DFT results

We ran r²SCAN on tetragonal strontium tantalum niobium oxide (Sr₂TaNb₄O₉) (P4/mmm, no. 123) and found that its Sr-site Vzz is -0.17 ×10²¹ V/m², its EFG asymmetry (Sr) is 0.00, its Sr quadrupolar coupling magnitude is 1.23 MHz, its highest Sr NQR frequency is 0.205 MHz, its Ta-site Vzz is -38.4 ×10²¹ V/m² and its EFG asymmetry (Ta) is 0.00.
When tetragonal CsNa₂SbO₄ (I4̄2m, no. 121) is calculated with r²SCAN, the Cs-site Vzz is -1.88 ×10²¹ V/m², the EFG asymmetry (Cs) is 0.00, the Cs quadrupolar coupling magnitude is 0.156 MHz, the highest Cs NQR frequency is 0.033 MHz, the Na-site Vzz is 1.61 ×10²¹ V/m² and the EFG asymmetry (Na) is 0.00.